With r2SCAN, we obtain for an O dangling bond (backed by one Si) with added F near the interface of SiO2 on the polar faces of 4H-SiC (3.3 Å into a-SiO2 from interface 1, SiO2/4H-SiC(0001) (Si face)) (remark: one site in one model; the site was built around H, so may be tight; a lower structure may be missing; the passivant doesn't stay bonded at the defect; the defect moves or rebonds away from this site; its depth differs with its charge; not checked against measurements) a binding energy (positive if bound) relative to interstitial F 3.2 Å into the amorphous SiO2 (Fermi level at the VBM of 4H-SiC) of 3.09 eV, a binding energy (positive if bound) relative to interstitial F 3.2 Å into the amorphous SiO2 (Fermi level at mid-gap of 4H-SiC) of 2.38 eV and a binding energy (positive if bound) relative to interstitial F 3.2 Å into the amorphous SiO2 (Fermi level at the CBM of 4H-SiC) of 1.15 eV.